DFT results

Crystal	Symmetry	System	Method	Remark	Binding energy of interstitial phosphorus to the vacancy excluding ZPE (positive for attraction) [eV]	Trapping energy of interstitial phosphorus at the vacancy (positive if trapping is favourable, including r2SCAN zero-point energy) [eV]
rhodium aluminide	Pm-3m, cubic	one P atom captured by the Rh monovacancy, P adjacent to 8 Al and 6 Rh	RPBE on rescaled r2SCAN geometries	not checked against measurements; the small cell strains the interstitial, raising its energy	3.54	3.58